Task: estimate the r2SCAN+U result for Cl8NaPb2Pu [#10].
Answer: magnetic moment on the plutonium atom 4.73 Bohr magnetons

Q: What does DFT (r2SCAN) give for NiRuScSn [#216]?
A: The magnetic moment on the nickel atom is 0.57 Bohr magnetons and the magnetic moment on the ruthenium atom is 0.47 Bohr magnetons.

Q: What does DFT (r2SCAN) give for Cl4La3NpO4 [#99]?
A: The magnetic moment on the neptunium atom is 3.40 Bohr magnetons.

Q: What does DFT (r2SCAN) give for CrSe6Tl2V2 [#12]?
A: The magnetic moment on the chromium atom is 2.91 Bohr magnetons and the magnetic moment on the vanadium atom is 1.72 Bohr magnetons.

Q: What does r2SCAN+rVV10 give for MoSe8V3 [#6]?
A: The magnetic moment on the molybdenum atom is 0.03 Bohr magnetons.

Q: What does DFT (r2SCAN) give for Ca2Mg2NiAs3 [P63/mmc]?
A: The magnetic moment on the nickel atom is 0.38 Bohr magnetons.

Q: What does DFT (r2SCAN) give for Sc2Fe5AlB2 [P4/mbm]?
A: The magnetic moment on the scandium atom is -0.38 Bohr magnetons, the magnetic moment on the aluminum atom is -0.08 Bohr magnetons and the magnetic moment on the boron atom is -0.17 Bohr magnetons.

Task: estimate the DFT (r2SCAN) result for AgCl6IrNa [#163].
Answer: magnetic moment on the silver atom 0.08 Bohr magnetons, magnetic moment on the iridium atom 0.44 Bohr magnetons and magnetic moment on the chlorine atom 0.05 Bohr magnetons

Q: What does r2SCAN+rVV10 give for BrClFNp [#160]?
A: The magnetic moment on the neptunium atom is 3.49 Bohr magnetons.

Q: What does r2SCAN+U give for K2FeCr2O8·2H2O [#2]?
A: The magnetic moment on the iron atom is 3.45 Bohr magnetons and the magnetic moment on the chromium atom is 0.03 Bohr magnetons.

Task: estimate the DFT (r2SCAN) result for Ba2InSi [#38].
Answer: magnetic moment on the indium atom 0.06 Bohr magnetons

Task: estimate the r2SCAN+U result for I8NaPu2Rb [#10].
Answer: magnetic moment on the plutonium atom 4.92 Bohr magnetons